Calculated properties

| Crystal | Symmetry | Functional | Remark | Total magnetic moment per atom [μ_B/atom] |
|---|---|---|---|---|
| PrNiBi₂ | P4/nmm | r2SCAN | 4f moments left out | 0.00 |
| LuY₁₅Mo₁₆O₄₈ | Cm | r²SCAN+U | - | 0.00 |
| Pd₅TlP | P4/mmm | r2SCAN | - | 0.00 |
| BiMg₂O₂(PO₄) | Cmcm | r²SCAN+rVV10 | - | 0.00 |
| B4 MgSe | - | HSE06 | - | 0.00 |
| Al₃₁RhO₄₈ | R3 | r2SCAN | - | 0.00 |
| Mn2Co3Al | P-3m1 | r2SCAN | - | 1.34 |
| ordered Mg₂Ge₀.₅Si₀.₅ | R3̄m | r2SCAN | - | 0.00 |
| Y₃SbO₆ | R3̄ | r2SCAN | - | 0.00 |
| Fe₅Al | C2/m | r2SCAN | - | 2.10 |
| Zn₃CoFe₈O₁₆ | R3m | r²SCAN+U | - | 0.00 |
| ordered CdSe₀.₂₅S₀.₇₅ | P4̄3m | r²SCAN+rVV10 | - | 0.00 |
| Sr₂(O₂)F₂ | C2/m | HSE06 | - | 0.00 |
| CuAlTe2 | I-42d | r2SCAN | - | 0.00 |
| LiGeTaO₅ | C2/c | r2SCAN | - | 0.00 |
| Al2Si2O7 | C2/c | r2SCAN | - | 0.00 |
| Ba₂YInTe₅ | Cmc2₁ | r²SCAN+rVV10 | - | 0.00 |
| La₁₂Ni₆Al | Im3̄ | r2SCAN | - | 0.00 |
| Mn₂Fe₃Ga₃ | Cmmm | r2SCAN | - | 1.62 |
| ZrIrSi | Pnma | r2SCAN | - | 0.00 |
| Mo3Ir | Pm-3n | PBEsol | - | 0.00 |
| Pd2SnBi | Pmmn | r²SCAN+rVV10 | - | 0.00 |
| Ba₂WO₅ | P1 | HSE06 | - | 0.00 |
| Ca4SiN4 | P21/c | r2SCAN | - | 0.00 |
| Zr3TiSn4O12 | Pm | r2SCAN | - | 0.00 |
| Y4Sb3Se | Cmmm | r²SCAN+rVV10 | - | 0.00 |
| Al₁₆C₈TeS₇ | I4̄ | r²SCANh | - | 0.00 |
| ordered ZnSe₀.₇₅S₀.₂₅ | I4̄2m | r²SCAN+rVV10 | - | 0.00 |
| Co₁₁Ga₂₄P | I4/mmm | r2SCAN | - | 0.00 |
| Ti₂TcFe | Fm3̄m | r2SCAN | - | 0.12 |
| RhGaGe | P2₁/m | r2SCAN | - | 0.00 |
| Y₃VCo₈ | R3m | r2SCAN | - | 0.74 |